monoclinic H2KLiTe2 (Pm, no. 6), +1.6% uniaxial strain along [001], other dimensions held; HSE06@PBE; computed minimum direct band gap 3.127 eV
rhombohedral Hf2N5V3 (R-3m, no. 166), +1.6% biaxial strain in the (0001) plane; LAK; D(E) averaged from about 0.2 eV below to about 0.2 eV above EF 0.696 states/eV per atom